{"formula": "SnSi7", "sg": "P-43m", "xc": "GGA-PBEsol", "empirical Vickers hardness estimate [GPa]": 7.889, "longitudinal sound velocity vl (polycrystalline) [km/s]": 7.116, "isotropic aggregate VS [km/s]": 4.152, "Debye temperature from elastic constants [K]": 492.4}